First-principles data

1. bismuth scandate (BiScO3) in #15, Na interstitial (Na_{i}): the study of a defect (r2SCAN, against HSE06's band edges) mid-gap defect formation energy in the most favourable chemical-potential limit 1.40 eV, sodium interstitial defect formation energy relative to the pure element, with the Fermi level at midgap -0.34 eV